First-principles data

At the HSE06 ΔSCF on r²SCAN geometries level, an In atom (with a share of the trapped electrons; neighbours O at 2.18, 2.20, 2.22 and 2.25 Å; nearest metal In at 2.80 Å; 2.76 Å from the defect) at interstitial H (charge -1; as a hydroxyl; nearest metals Ga at 2.4 Å, In at 2.6 Å, In at 2.8 Å, Ga at 2.8 Å and In at 2.8 Å) in amorphous InGaZnO4 with a low mass density of 5.53 g cm⁻³ (remark: not checked against measurements; a learned potential made the glass; the structure isn't a minimum in HSE06; metals trap two of the electrons, and in HSE06 such forms are almost never as stable as charge +1; includes a lasting rearrangement of the glass; without the cell's charged background, about 0.2 eV higher per unit of positive charge) shows a core-electron binding energy shift ΔCEBE of In 3d from the In mean in the defect-free film of 0.04 eV. According to LAK ΔSCF on r²SCAN geometries, an In atom (with a share of the trapped electrons; neighbours O at 2.18, 2.19, 2.28, 2.31 and 2.52 Å; nearest metal In at 2.91 Å; 1.89 Å from the defect) at an O vacancy holding one H (charge -1; as H on metal; the missing O was bonded to 2 In, 1 Ga and 1 Zn; nearest metals In at 1.8 Å, In at 1.9 Å, In at 2.7 Å, In at 3.3 Å and Ga at 3.6 Å) in amorphous oxide with a metal composition of In:Ga:Zn = 5:1:3 (remark: not checked against measurements; a learned potential made the glass; it may ionize in a larger cell; metals trap two of the electrons, and in HSE06 such forms are almost never as stable as charge +1; without the cell's charged background, about 0.2 eV higher per unit of positive charge) has a core-electron binding energy shift ΔCEBE of In 3d from the In mean in the defect-free film of -0.39 eV. At the LAK ΔSCF on r²SCAN geometries level, an In atom (neighbours O at 2.07, 2.08 and 2.10 Å; H at 1.71 Å; nearest metal In at 3.15 Å; 1.71 Å from the defect) at an O vacancy holding one H (charge +1; as H on metal; the missing O was bonded to 4 In; nearest metals In at 1.9 Å, In at 2.3 Å, In at 2.3 Å, In at 2.4 Å and In at 3.8 Å) in amorphous oxide with a metal composition of In:Ga:Zn = 5:1:6 (remark: not checked against measurements; a learned potential made the glass; without the cell's charged background, about 0.2 eV higher per unit of positive charge) shows a core-electron binding energy shift ΔCEBE of In 3d from the In mean in the defect-free film of 0.36 eV. According to r²SCAN ΔSCF, an In atom (with a share of the trapped electrons; neighbours O at 2.12, 2.16, 2.25, 2.25 and 2.26 Å; nearest metal In at 2.82 Å; 2.38 Å from the defect) at an O vacancy holding one H (charge -1; as H on metal; the missing O was bonded to 3 In and 1 Zn; nearest metals Zn at 1.7 Å, In at 2.1 Å, In at 2.4 Å, In at 2.5 Å and In at 3.5 Å) in amorphous In-Ga-Zn oxide (In:Ga:Zn = 3:1:2) (remark: not checked against measurements; a learned potential made the glass; it may ionize in a larger cell; metals trap two of the electrons, and in HSE06 such forms are almost never as stable as charge +1; without the cell's charged background, about 0.2 eV higher per unit of positive charge) has a core-electron binding energy shift ΔCEBE of In 3d from the In mean in the defect-free film of -0.68 eV. According to HSE06 ΔSCF on r²SCAN geometries, an In atom (neighbours O at 2.00, 2.05 and 2.14 Å; H at 1.71 Å; nearest metal In at 3.19 Å; 1.71 Å from the defect) at interstitial H (charge -1; as H on metal; nearest metals In at 1.7 Å, In at 2.0 Å, Ga at 3.2 Å, Ga at 3.5 Å and In at 3.5 Å) in amorphous InGaO_x (In/Ga = 1/1) (remark: not checked against measurements; a learned potential made the glass; usually not the lowest form at this charge; includes a lasting rearrangement of the glass; without the cell's charged background, about 0.2 eV higher per unit of positive charge) has a core-electron binding energy shift ΔCEBE of In 3d from the In mean in the defect-free film of -0.01 eV. At the r²SCAN ΔSCF level, an In atom (with a share of the trapped electrons; neighbours O at 2.10, 2.18, 2.35 and 2.52 Å; nearest metal Ga at 2.77 Å; 2.86 Å from the defect) at interstitial H (charge -1; as a hydroxyl; nearest metals Ga at 2.4 Å, Zn at 2.6 Å, Ga at 2.6 Å, Ga at 2.6 Å and In at 2.9 Å) in amorphous oxide with a metal composition of In:Ga:Zn = 2:1:1 (remark: not checked against measurements; a learned potential made the glass; the structure isn't a minimum in HSE06; metals trap two of the electrons, and in HSE06 such forms are almost never as stable as charge +1; includes a lasting rearrangement of the glass; without the cell's charged background, about 0.2 eV higher per unit of positive charge) shows a core-electron binding energy shift ΔCEBE of In 3d from the In mean in the defect-free film of 0.18 eV. According to PBEsol ΔSCF on r²SCAN geometries, the (F_i–H_i) defect complex in bixbyite indium(III) oxide (charge 0, atom: In with 5 O at 2.11 to 2.21 Å and 1 F at 2.14 Å, 2.1 Å from the defect) (remark: such values missed their lab check, which had only other elements) has an indium 3d core-electron binding energy minus its value at the same site in the defect-free lattice of 0.08 eV and an In 3d core-level shift with respect to the site-averaged pristine bulk value of 0.09 eV. According to LAK ΔSCF on r²SCAN geometries, an In atom (neighbours O at 2.01, 2.08, 2.10 and 2.24 Å; nearest metal Zn at 3.12 Å; 2.66 Å from the defect) at an O vacancy (charge +2; the missing O was bonded to 1 In, 1 Ga and 2 Zn; nearest metals Ga at 2.0 Å, Zn at 2.1 Å, Zn at 2.6 Å, In at 2.7 Å and Zn at 3.2 Å) in amorphous oxide with a metal composition of In:Ga:Zn = 1:1:4 (remark: not checked against measurements; a learned potential made the glass; includes a lasting rearrangement of the glass; without the cell's charged background, about 0.2 eV higher per unit of positive charge) has a core-electron binding energy shift ΔCEBE of In 3d from the In mean in the defect-free film of 0.41 eV.